ZnAgNaSiTe4 in #82 was studied in HISS, where its lowest optical phonon at the zone centre (negative if imaginary) equals 28.41 cm⁻¹.

IrRh3 in Pmmm was studied in PET-OMAD-S (machine-learned potential), where its volume equals 13.6 Å³/atom.

YHBrI in R3m was studied in HSE06+D3(BJ), where its energy of formation equals -1.79 eV/atom.

Within rVV10, Zr3HfSTe7 in #156 (remark: without LO-TO splitting) is found to have a top optical phonon of 258 cm-1.

Within DFT-PBEsol, InPS in P21/m is found to have a shear modulus (Hill average) of 33.67 GPa, a Young's modulus (Hill average) of 86.67 GPa, a Poisson's ratio (Hill average) of 0.287, a longitudinal speed of sound in a polycrystal of 4.780 km/s, a transverse speed of sound in a polycrystal of 2.612 km/s and an elastic Debye temperature of 319.8 K.

Within SOGGA11, Nb2O5 in #12 (uniaxial strain ∥ [100]: -0.8%) (remark: doubtful: it relaxed to a cell whose proportions differ from the given one's by over 8%) is found to have a static permittivity of 47.0. In experiments on unstrained Nb2O5 (amorphous), the static permittivity is 41.4 (ac value).

Within DFT-HSE06, RhAcH6 in #166 (remark: without LO-TO splitting) is found to have a top optical phonon of 2011 cm-1.

Within r2SCAN+D3(BJ), ZrCl3Br in Pmn21 (on the lattice of SnCl3Br) is found to have a mean distance to the nearest neighbour of 2.353 Å and a mean distance from the Zr site to its 4 nearest neighbours of 2.361 Å.

AlNaSbH in #186 was studied in DFT-HSE06, where its lowest optical phonon at the zone centre (negative if imaginary) equals 40.22 cm⁻¹.

Within DFT-PBEsol, AgCsAsCl6 in #5 (uniaxial strain ∥ [001]: +1%) (remark: doubtful: the average over energy may be far from the value at the Fermi level itself, and can even change the other way) is found to have a density of states within about 0.2 eV of the Fermi level of 0.577 states/eV per atom.

Zn3Mg2O5 in #8 was studied in DFT-r2SCAN (remark: doubtful), where its hole mass (harmonic mean over directions) equals 0.855 m_e.

Within rSCAN, PtNiH6 in #148 (remark: doubtful: it includes the strain energy of another functional's geometry) is found to have an energy of formation of 0.09 eV/atom.

Within PET-OMat-S (machine-learned potential), Rh3ZnGa2 in P4/mmm is found to have a lowest optical phonon at the zone centre (negative if imaginary) of 85.70 cm⁻¹.

Pb5Ir6Ge in #155 was studied in DFT-PBEsol, where its longitudinal speed of sound in a polycrystal equals 3.661 km/s, its transverse speed of sound in a polycrystal equals 1.726 km/s and its elastic Debye temperature equals 213.3 K.

Within r2SCAN+rVV10, Ti2Nb2CN3 in P4mm is found to have an energy of formation of -1.46 eV/atom.

Within GW (G0W0@HSE06), MgAl2TiO6 in R3 (-2.4% uniaxial strain along [0001]) is found to have a calculated band gap of 6.36 eV.

SnZrHfTe6 in #156 was studied in optB88-vdW, where its elastic constant C33 equals 28.62 GPa, its elastic constant C44 equals 7.30 GPa and its Poisson's ratio (Hill average) equals 0.282.

Within optB88-vdW, FeLaGe3 in #107 (-2.25% biaxial strain parallel to (001)) is found to have a density of states within about 0.2 eV of the Fermi level of 0.506 states/eV per atom, an energy relative to the unstrained cell of 11.62 meV/atom and a mean in-plane stress, positive in tension of -4.426 GPa.

Within rVV10, Hf3Te2 in I4/mmm is found to have a volume of 25.6 Å³/atom.

NbPd2Pt in P4/mmm was studied in HISS, where its volume equals 15.2 Å³/atom.

Zn3CdS2Se2 in #160 (constrained to the MgZn3S2Se2 lattice) was studied in DFT-r2SCAN, where its lowest optical phonon at the zone centre (negative if imaginary) equals 32.60 cm⁻¹, its mean electronic relative permittivity equals 5.966 and its long-wavelength refractive index (mean over directions) equals 2.443.

Within AM05, Zn2Cd2STe3 in #156 is found to have an energy of formation of -0.30 eV/atom.

GaIn6N2As5 in R3m was studied in TASK, where its calculated band gap equals 0.00 eV.

Within r2SCAN+SOC, Ti2Mg3 in #166 is found to have a density of states within about 0.2 eV of the Fermi level of 0.653 states/eV per atom.